Calculations on Sn4Si9C in Cm (+1.6% uniaxial strain along [001], other dimensions held) with HISS+SOC yield a strain energy per atom of 3.349 meV atom⁻¹ and a tension-positive uniaxial stress of 3.074 GPa.
Calculations on hexagonal close-packed ruthenium ((0001) biaxial strain, ε = +0.8%) with GFN1-xTB (tight binding) yield a strain energy per atom of 2.735 meV atom⁻¹ and a direction-averaged in-plane stress σ_ip (positive for tension) of 3.553 GPa.
Calculations on AgCuO2 in P2_1/c (sheared by +1.8% between the [100] and [010] axes) with vdW-DF-cx yield a strain energy per atom of 0.428 meV atom⁻¹ and a shear stress of 0.694 GPa.
Calculations on Pb3Mg3SSe5 in P3m1 (sheared by +4.5% between the [0001] and [1-100] axes) with r2SCAN yield a strain energy per atom of 6.428 meV atom⁻¹ and a shear stress of 1.889 GPa.
With PET-OMAD-S (machine-learned potential), we obtain for SrSn2Se3 in Immm (+2.4% uniaxial strain along [010]) a strain energy per atom of 5.402 meV atom⁻¹ and a tension-positive uniaxial stress of 2.500 GPa.
With PET-MAD-S 1.6 (machine-learned potential), we obtain for ordered CuBS1.5Se0.5 in Pc (under uniaxial strain of -3% in the [100] direction) a strain energy per atom of 6.658 meV atom⁻¹ and a tension-positive uniaxial stress of -4.667 GPa.
With MACE-MPA-0 (machine-learned potential), we obtain for AgGaSe2O8 in C2/m (under uniaxial strain of +2.4% in the [001] direction) a strain energy per atom of 0.961 meV atom⁻¹ and a tension-positive uniaxial stress of 0.847 GPa.
With PET-MAD-S 1.6 (machine-learned potential), we obtain for Ti5Mo3C2N2 in C2 (+2.25% shear strain between [100] and [010]) a strain energy per atom of 2.033 meV atom⁻¹ and a shear stress of 2.324 GPa.
Calculations on AgCuInGaSe4 in I-4 (+2% biaxial strain in the (100) plane) with PET-OMat-S (machine-learned potential) yield a strain energy per atom of 3.236 meV atom⁻¹ and a direction-averaged in-plane stress σ_ip (positive for tension) of 1.000 GPa.
Calculations on stannite Cu2CdGeSe4 in I-42m (-2% biaxial strain in the (001) plane) with PBEsol yield a strain energy per atom of 4.407 meV atom⁻¹.
Calculations on Ir3Si2 in P-3m1 ((0001) biaxial strain, ε = +2%) with MACE-MPA-0 (machine-learned potential) yield a strain energy per atom of 11.58 meV atom⁻¹ and a direction-averaged in-plane stress σ_ip (positive for tension) of 6.437 GPa.
Calculations on NiAuIn in Imma (under uniaxial strain of -0.8% in the [010] direction) with SevenNet-0 (machine-learned potential) (remark: doubtful: it relaxed to a cell whose proportions differ from the given one's by over 8%) yield a strain energy per atom of 0.219 meV atom⁻¹ and a tension-positive uniaxial stress of -0.483 GPa.
Calculations on Cu2SiSe4 in I-42m ((110) biaxial strain, ε = +2.4%) with SevenNet-0 (machine-learned potential) yield a strain energy per atom of 4.510 meV atom⁻¹ and a direction-averaged in-plane stress σ_ip (positive for tension) of 1.268 GPa.
With PET-OMat-S (machine-learned potential), we obtain for Mn2AgAl3 in P4/mmm (under uniaxial strain of -1.5% in the [001] direction) a strain energy per atom of 1.003 meV atom⁻¹ and a tension-positive uniaxial stress of -1.413 GPa.
Calculations on AgCu2I4 in P-42m (-1% biaxial strain in the (110) plane) with MACE-MPA-0 (machine-learned potential) yield a strain energy per atom of 0.727 meV atom⁻¹ and a direction-averaged in-plane stress σ_ip (positive for tension) of -0.351 GPa.
With MACE-MPA-0 (machine-learned potential), we obtain for RuIr8 in I4/mmm (under uniaxial strain of +3% in the [100] direction) a strain energy per atom of 21.54 meV atom⁻¹ and a tension-positive uniaxial stress of 15.07 GPa.
With PBEsol, we obtain for LaTaN2O in Fmmm ((100) biaxial strain, ε = +1.5%) a strain energy per atom of 8.693 meV atom⁻¹ and a direction-averaged in-plane stress σ_ip (positive for tension) of 7.351 GPa.
With PBEsol+D3(BJ)+U, we obtain for kesterite Cu2ZnGeTe4 (under uniaxial strain of +0.5% in the [001] direction) a strain energy per atom of 0.081 meV atom⁻¹ and a tension-positive uniaxial stress of 0.214 GPa.
With rVV10, we obtain for C4Br4S3 in P-1 (-0.75% biaxial strain in the (010) plane) a strain energy per atom of 0.182 meV atom⁻¹ and a direction-averaged in-plane stress σ_ip (positive for tension) of -0.177 GPa.
Calculations on NaTbSe2 in R-3m (-3% biaxial strain in the (11-20) plane) with MACE-MPA-0 (machine-learned potential) yield a strain energy per atom of 12.17 meV atom⁻¹ and a direction-averaged in-plane stress σ_ip (positive for tension) of -2.595 GPa.
With MACE-MPA-0 (machine-learned potential), we obtain for rhombohedral vanadium sesquioxide ((11-20) biaxial strain, ε = +0.5%) a strain energy per atom of 0.396 meV atom⁻¹ and a direction-averaged in-plane stress σ_ip (positive for tension) of 1.217 GPa.
Calculations on ordered HfMo0.5W0.5O5 in Pm ((001) biaxial strain, ε = -0.5%) with PBEsol yield a strain energy per atom of 0.892 meV atom⁻¹ and a direction-averaged in-plane stress σ_ip (positive for tension) of -1.938 GPa.
With GFN1-xTB (tight binding), we obtain for ordered Si0.5Ge0.3Sn0.2 in Cm (uniaxial strain ∥ [001]: +1.5%, transverse dimensions constant) a strain energy per atom of 2.337 meV atom⁻¹ and a tension-positive uniaxial stress of 2.023 GPa.
Calculations on CsGeO6Cl in P312 (uniaxial strain ∥ [11-20]: +1.6%, transverse dimensions constant) with MACE-MPA-0 (machine-learned potential) yield a strain energy per atom of -5.776 meV atom⁻¹ and a tension-positive uniaxial stress of -2.109 GPa.
Calculations on A15 V3Sn in Pm-3n ((111) biaxial strain, ε = -0.5%) with r2SCAN+SOC yield a strain energy per atom of 0.264 meV atom⁻¹ and a direction-averaged in-plane stress σ_ip (positive for tension) of -0.422 GPa.
With PBEsol, we obtain for chalcopyrite cadmium tin phosphide (sheared by +5.4% between the [110] and [001] axes) a strain energy per atom of 9.415 meV atom⁻¹ and a shear stress of 2.229 GPa.
With MACE-MPA-0 (machine-learned potential), we obtain for Mn2CuAu3 in Cmmm (+2.4% shear strain between [001] and [100]) (remark: doubtful: it relaxed to a cell whose proportions differ from the given one's by over 8%) a strain energy per atom of 1.968 meV atom⁻¹ and a shear stress of 1.609 GPa.
With r2SCAN, we obtain for BaSrPbF6 in Imm2 (under uniaxial strain of +2% in the [100] direction) a strain energy per atom of 1.350 meV atom⁻¹ and a tension-positive uniaxial stress of 1.451 GPa.
With CHGNet 0.3.0 (machine-learned potential), we obtain for triuranium octoxide in Cmmm ((010) biaxial strain, ε = +1.5%) a strain energy per atom of 5.534 meV atom⁻¹ and a direction-averaged in-plane stress σ_ip (positive for tension) of 3.900 GPa.
Calculations on ordered Mg0.25Cd0.25Zn0.25Hg0.25Te in Pmm2 (under uniaxial strain of -2% in the [010] direction) with PET-MAD-S 1.6 (machine-learned potential) yield a strain energy per atom of 1.884 meV atom⁻¹ and a tension-positive uniaxial stress of -0.910 GPa.
With PET-OMAD-S (machine-learned potential), we obtain for ordered In0.75Al0.25P0.5Sb0.5 in Amm2 (under uniaxial strain of +1% in the [100] direction) a strain energy per atom of 0.616 meV atom⁻¹ and a tension-positive uniaxial stress of 0.679 GPa.
With PBEsol, we obtain for NaBeAs in P6_3/mmc ((10-10) biaxial strain, ε = +1%) a strain energy per atom of 0.939 meV atom⁻¹ and a direction-averaged in-plane stress σ_ip (positive for tension) of 1.058 GPa.